Calculated properties

Q: What does PET-OMat-S (machine-learned potential) give for a sheet of Sn2Ge2SeS7?
A: The energy of mixing from SnGeSe4 and SnGeS4 as such sheets is 1.341 meV/atom.